Simulation summary

Formula  Symmetry  Functional  Density [g/cm³]  Energy above competing phases [meV/atom]  Cohesive energy [eV/atom]  States at Fermi level [per eV per atom]
VCo₂Ni  R3̄m  r²SCAN  8.69  14  4.81  0.61